DFT (PBE) gives MnPd4 (space group I4/mmm) a calculated band-gap energy of 0.00 eV. DFT (PBE) predicts that C5Si3Ta2 (space group P3m1) (+1.5% [0001] uniaxial strain) has a calculated band-gap energy of 0.00 eV.